CaTiO3 (P4mm), on the lattice of PbTiO3
functional: GW (G₀W₀@LDA)
calculated smallest valence-to-conduction band gap at the same k-point: 4.829 eV
observed: unstrained CaTiO3 (orthorhombic perovskite, Pnma): smallest direct gap 3.5 eV (Gamma-Gamma, approximate)

magnesium germanium nitride (R3m, no. 160), ε_biax = +1.5% in the (0001) plane
functional: PBEsol
out-of-plane strain ε_⊥ for the (0001) orientation: -0.585 %

TaWCr2P4 (Amm2), at 3 GPa
functional: r2SCAN
near-Fermi-level density of states (DOS, window half-width ≈ 0.2 eV): 0.378 states/eV per atom

Fe2AsBr (P-6m2, no. 187), under 10 GPa pressure
functional: PBE
near-Fermi-level density of states (DOS, window half-width ≈ 0.2 eV): 0.848 states/eV per atom
⟨v_F⟩: 2.411 10⁵ m/s
near-E_F spin polarization: -54.30 %
maximum spin magnetic moment on a single atom: 2.121 μB

TiSi2O6 (C2, no. 5), (100) biaxial strain, ε_∥ = +1%, ε_⊥ = 0
functional: MACE-MPA-0 (machine-learned potential)
ΔE vs. the undeformed cell: 0.747 meV/atom
mean in-plane stress σ_∥ (positive = tensile): 0.763 GPa

ZnSnS2 (P-6m2, no. 187)
functional: HSE03
calculated E_gap: 0.87 eV

Ni2GeSi (Pmc2_1, no. 26), ε_biax = +1.2% in the (001) plane
functional: PBEsol
near-Fermi-level density of states (DOS, window half-width ≈ 0.2 eV): 0.293 states/eV per atom
ΔE vs. the undeformed cell: 2.557 meV/atom
mean in-plane stress σ_∥ (positive = tensile): 3.006 GPa

Na (Im-3m), at 2 GPa
functional: PBE
ρ: 1.227 g/cm3
average nearest-neighbor distance: 3.431 Å
smallest first-neighbour distance of sodium: 3.431 Å
longest Na–X distance (X = first-shell neighbor): 3.431 Å
relative volume variation: -16.73 %
observed: Na (bcc, Im-3m) at ambient pressure: density 0.97 g/cm³

Li2Ta2P3Cl3 (Amm2)
functional: MACE-MPA-0 (machine-learned potential)
remark: doubtful: it relaxed to a cell whose proportions differ from the given one's by over 8%
ΔE_f: -0.65 eV/atom

GeSiO4 (Cmmm, no. 65), uniaxial strain ∥ [100]: +2%
functional: PBE
lowest q = 0 optical phonon frequency ν_opt (minus sign if imaginary): 188.5 cm-1
mean electronic dielectric constant ε_∞: 3.963

Sc3InAlN5 (R3m, no. 160)
functional: PBEsol
electron effective mass m*: 0.36 m_0

rutile germanium dioxide (P4_2/mnm, no. 136), uniaxial strain ∥ [110]: +1.5%
functional: PET-OMat-S (machine-learned potential)
ΔE vs. the undeformed cell: 2.303 meV/atom
uniaxial stress (tension positive): 4.923 GPa

PbHgSeTe (R3m)
functional: LDA
volume per atom: 36.3 Å³/atom

ScIn2AlN4 (P-42m, no. 111)
functional: MACE-MPA-0+D3(BJ) (machine-learned potential)
ΔE_f: -0.79 eV/atom

ZrPtS4 (P2/m, no. 10), uniaxial strain ∥ [001]: +2%
functional: LDA (VWN)
calculated E_gap: 0.48 eV

cadmium diarsenide (I4_122, no. 98)
functional: PET-MAD-S 1.6 (machine-learned potential)
ΔE_f: -0.14 eV/atom
observed: formation enthalpy -17.5 kJ/mol, or -0.0605 eV/atom (tetragonal, 298 K)